First-principles data

We ran r2SCAN on YZn3Ga (I4mm) and found that its electric field gradient V$_{zz}$ at Y is 4.13 ×10²¹ V/m², its η$_{Q}$(Y) is 0.00, its electric field gradient V$_{zz}$ at Ga is 1.95 ×10²¹ V/m², its η$_{Q}$(Ga) is 0.00, its absolute value of eQV_zz/h at the gallium nucleus is 8.04 MHz and its highest-frequency Ga NQR line is 4.02 MHz.